Simulation summary

| Compound | Space group | System | Functional | Result | observed |
|---|---|---|---|---|---|
| SbInSe$_{3}$ | P2$_{1}$/m, no. 11 | - | DFT-PBEsol | ρ$_{calc}$ 5.899 g/cm3; average nearest-neighbour interatomic distance 2.728 Å; a 6.830 Å; unit-cell edge length b 3.987 Å; cell parameter along the c axis 9.789 Å; average distance from the Se site to its first coordination shell 2.817 Å | SbInSe3 (α, orthorhombic): density = 6.16 g/cm³ |
| Pt2Zn2Sn | P-3m1 | - | DFT-r2SCAN | ρ$_{calc}$ 12.00 g/cm3; average nearest-neighbour interatomic distance 2.537 Å; a 4.393 Å; cell parameter along the c axis 5.295 Å; Sn-site bond length averaged over the 6 nearest neighbours 2.680 Å | - |
| Li$_{5}$AgCu$_{4}$ | Cmmm, no. 65 | - | DFT-r2SCAN | ρ$_{calc}$ 4.799 g/cm3; average nearest-neighbour interatomic distance 2.577 Å; a 3.737 Å; unit-cell edge length b 19.66 Å; cell parameter along the c axis 3.737 Å; average distance from Ag to its 12 nearest neighbors 2.822 Å | - |
| PtIn2 | Fm-3m | +0.75% uniaxial strain along [110] | DFT-r2SCAN | ρ$_{calc}$ 10.71 g/cm3; average nearest-neighbour interatomic distance 2.771 Å; minimum first-shell distance around In 2.771 Å; maximum first-shell bond length around indium 2.780 Å; strain averaged over the two transverse directions -0.267 % | unstrained PtIn2 (damiaoite, Fm-3m): density = 10.94 g/cm³ (given as specific gravity) |
| RbLiSe | P4/nmm | - | DFT-r2SCAN | ρ$_{calc}$ 3.574 g/cm3; average nearest-neighbour interatomic distance 2.926 Å; a 4.602 Å; cell parameter along the c axis 7.521 Å; Rb-site bond length averaged over the 9 nearest neighbours 3.471 Å | - |
| Ga$_{4}$NP$_{2}$As | Amm2, no. 38 | - | DFT-r2SCAN | ρ$_{calc}$ 4.835 g/cm3; average nearest-neighbour interatomic distance 2.177 Å; a 3.729 Å; unit-cell edge length b 7.500 Å; cell parameter along the c axis 10.55 Å; average distance from the Ga site to its first coordination shell 2.250 Å | - |
| Zr$_{2}$NbN | P6$_{3}$/mmc, no. 194 | - | DFT-r2SCAN | ρ$_{calc}$ 7.125 g/cm3; average nearest-neighbour interatomic distance 2.481 Å; a 3.182 Å; cell parameter along the c axis 15.39 Å; Nb-site bond length averaged over the 12 nearest neighbours 3.147 Å | - |
| InB$_{2}$AsSb$_{2}$ | P3m1, no. 156 | - | DFT-r2SCAN | ρ$_{calc}$ 5.830 g/cm3; average nearest-neighbour interatomic distance 2.273 Å; a 3.448 Å; cell parameter along the c axis 12.59 Å; B-site bond length averaged over the 4 nearest neighbours 2.175 Å | - |
| NbPtS$_{3}$Se | P3m1, no. 156 | - | r2SCAN+rVV10 | ρ$_{calc}$ 6.397 g/cm3; average nearest-neighbour interatomic distance 2.454 Å; a 3.495 Å; cell parameter along the c axis 11.37 Å; Nb-site bond length averaged over the 6 nearest neighbours 2.550 Å | - |
| CGeSi4 | P3m1 | - | DFT-r2SCAN | ρ$_{calc}$ 3.157 g/cm3; average nearest-neighbour interatomic distance 2.140 Å; a 3.643 Å; cell parameter along the c axis 18.03 Å; C-site bond length averaged over the 4 nearest neighbours 2.114 Å | - |
| CaBeZn$_{2}$O$_{4}$ | I-42m, no. 121 | - | DFT-HSE06 | ρ$_{calc}$ 4.613 g/cm3; average nearest-neighbour interatomic distance 1.818 Å; a 4.884 Å; cell parameter along the c axis 7.359 Å; Ca-site bond length averaged over the 4 nearest neighbours 2.271 Å | - |
| Ti$_{2}$Ru$_{3}$RhAl$_{2}$ | P4/mmm, no. 123 | - | DFT-r2SCAN | ρ$_{calc}$ 8.332 g/cm3; average nearest-neighbour interatomic distance 2.613 Å; a 3.031 Å; cell parameter along the c axis 12.06 Å; Rh-site bond length averaged over the 8 nearest neighbours 2.616 Å | - |
| ScPt$_{6}$In | P4/mmm, no. 123 | - | DFT-r2SCAN | ρ$_{calc}$ 17.30 g/cm3; average nearest-neighbour interatomic distance 2.808 Å; a 3.997 Å; cell parameter along the c axis 7.991 Å; In-site bond length averaged over the 12 nearest neighbours 2.842 Å | - |
| RbSnInBr$_{4}$Cl$_{2}$ | C2, no. 5 | - | DFT-PBEsol | ρ$_{calc}$ 3.592 g/cm3; average nearest-neighbour interatomic distance 2.714 Å; a 7.118 Å; unit-cell edge length b 12.75 Å; cell parameter along the c axis 7.235 Å; conventional unit cell angle β 92.75 degrees | - |
| Ba$_{4}$As$_{2}$BrI | R-3m, no. 166 | - | DFT-r2SCAN | ρ$_{calc}$ 4.632 g/cm3; average nearest-neighbour interatomic distance 3.354 Å; a 4.814 Å; cell parameter along the c axis 48.55 Å; average distance from the Ba site to its first coordination shell 3.356 Å | - |
| Ti$_{2}$GeC | R3m, no. 160 | - | DFT-r2SCAN | ρ$_{calc}$ 5.615 g/cm3; average nearest-neighbour interatomic distance 2.271 Å; a 3.066 Å; cell parameter along the c axis 19.66 Å; Ge-site bond length averaged over the 13 nearest neighbours 2.944 Å | Ti2GeC (H-phase, P63/mmc): density = 5.64 g/cm³ (X-ray density, X-ray diffraction) |